## AlN in P63mc, recoiling N atom, wurtzite structure, bonded to 4 Al, 192-atom cell at 0 K, kicked about 3° off [0001], 69° from pointing at a bonded neighbour, on a line that passes 0.2 Å from the Al atom 3.1 Å ahead, one trajectory after a recoil of 74 eV
HSE06 on r2SCAN geometries results
remark: not checked against measurements
stored energy of the relaxed damage: 9.30 eV

## silicon nitride, silicon recoil atom, β-Si3N4 lattice, 182 atoms, T = 0 K, one run, 56.3 eV primary knock-on atom with 4 bonds to N, launched along [-0.23 -0.31 0.54 1] at 41° to the vector to a bonded neighbour, aimed to miss the N atom 3.8 Å ahead by 0.8 Å
PBEsol on r2SCAN geometries results
remark: not checked against measurements; run without spin, though a magnetic state lies lower
stored energy of the relaxed damage: 13.84 eV

## alumina, aluminum recoil atom, corundum phase, 190 atoms, 0 K, one run, recoil atom 6-fold coordinated by O, initial kinetic energy 88.7 eV, directed at ≈3° to [10-10] and 37° to the vector toward a coordinating atom, along a line passing 0.6 Å from the Al atom 2.7 Å in front
PBEsol on r2SCAN geometries results
remark: not checked against measurements
stored energy of the relaxed damage: 7.68 eV

## cubic magnesium oxide in Fm-3m, no. 225, oxygen recoil atom, PKA coordinated by 6 Mg, 184-atom supercell, 0 K, recoil direction [0.2 -0.44 1], 26° from the direction to a bonded neighbor, impact parameter 0.8 Å with the Mg atom 4.6 Å ahead
r2SCAN molecular dynamics results
remark: not checked against measurements
stored energy of the relaxed damage for a recoil energy of 42.8 eV: 10.04 eV